[r2SCAN meta-GGA] Pt3Ge2 (space group Cmcm), Re substituting for Pt (10-fold site), 5.56% Re: electronic DOS in a window of about ±0.4 eV centered on the Fermi energy = 0.408 states/eV per atom
[r2SCAN meta-GGA] Zn2CuPt9 (space group P4/mmm), substitutional Au impurity at the Zn site (Au_Zn), 25% Au substitution: electronic DOS in a window of about ±0.4 eV centered on the Fermi energy = 0.785 states/eV per atom
[BLYP] Bi8Ag3Ca4 (space group P-4m2), neutral missing Ag atom (v_Ag) (site 3 of 3), 30-atom simulation cell: electronic DOS in a window of about ±0.4 eV centered on the Fermi energy = 0.569 states/eV per atom
[SG4] TaO2 (space group P2_1/c): electronic DOS in a window of about ±0.4 eV centered on the Fermi energy = 0.174 states/eV per atom